Simulation summary

coherently strained Al₀.₂₅Ga₀.₇₅N on GaN(0001), interface 1, between Ga-face (0001) GaN and Al₀.₂₅Ga₀.₇₅N
functional: TASK
remark: the alloy is an ordered stand-in; not checked against measurements
conduction band offset (CBM of Al0.25Ga0.75N less that of GaN): 0.34 eV

PtS₂/Ga₂S₃ heterobilayer with polar α-In₂Se₃-type Ga₂S₃, PtS₂ (1×1) on the four-coordinate face of the polar monolayer (1×1), the latter strained to match and polarized toward the interface
functional: HSE06 on r²SCAN+rVV10 geometries
remark: not checked against measurements
conduction band offset (PtS2's edge minus the polar layer's): -1.199 eV
conduction band edge of PtS2 relative to the vacuum below the polar layer: -5.910 eV

a stack of pseudomorphic Si0.75Ge0.25 on Si(001), interface 2
functional: r2SCAN
remark: not checked against measurements
conduction band offset (CBM of Si less that of Si0.75Ge0.25): -0.05 eV

a stack of pseudomorphic In0.5Ga0.5As on InP(001), interface 1
functional: HISS
remark: the alloy is an ordered stand-in; not checked against measurements
conduction band offset (CBM of InP less that of In0.5Ga0.5As): 0.37 eV

ML GaS atop polar ML α-In₂Se₃, 30°-twisted 2×2-on-√3×√3 heterostructure, misfit strain in the polar layer, its octahedral side in contact, its dipole directed away from GaS
functional: rev-vdW-DF2 with spin-orbit coupling
remark: not checked against measurements
conduction band offset (GaS's edge minus the polar layer's): 1.805 eV
conduction band edge of GaS relative to the vacuum below the polar layer: -2.950 eV

stack of pseudomorphic Ge on Si(001), IF2
functional: HISS
remark: not checked against measurements
conduction band offset (CBM of Si less that of Ge): -0.29 eV

coherently strained In₀.₅Al₀.₅As on In₀.₅Ga₀.₅As(001), IF2
functional: r2SCAN
remark: the alloy is an ordered stand-in; not checked against measurements
conduction band offset (CBM of In0.5Al0.5As less that of In0.5Ga0.5As): 0.66 eV

stack of pseudomorphic Ge on Si0.25Ge0.75(001), IF2
functional: TASK
remark: not checked against measurements
conduction band offset (CBM of Si0.25Ge0.75 less that of Ge): -0.13 eV